At the GGA-PBEsol level, a neutral Pt self-interstitial in Sr6RhPt [P-31c, #163] (supercell of 32 atoms) shows a DOS within ~0.4 eV of EF of 0.580 states/eV per atom. At the WC level, a Cd-for-Al substitution in L10 MnAl (substitution level 1/16) shows a DOS within ~0.4 eV of EF of 0.624 states/eV per atom, a spin polarization P close to the Fermi level of -35.43 % and a maximum site-projected spin moment of 2.565 μB.